DFT results

| Crystal | Symmetry | System | Method | Calculated lowest direct bandgap [eV] |
|---|---|---|---|---|
| ordered NaCl$_{0.8}$Br$_{0.2}$ | C2/m | (110)-oriented surface, 7.6 Å film | DFT (r2SCAN) | 5.022 |
| ZnKP | P$\bar{6}$m2 | - | TASK | 2.485 |
| ordered AlP$_{0.8}$Sb$_{0.2}$ | I$\bar{4}$ | (100)-oriented surface, 4.4 Å film | HISS+SOC | 0.925 |
| Na3LuCl6 | R-3 | - | DFT (PBEsol) | 5.319 |